Calculated properties

## tetragonal CuGaGe2P4 in P-42c
r2SCAN results
ΔHf: -0.25 eV atom⁻¹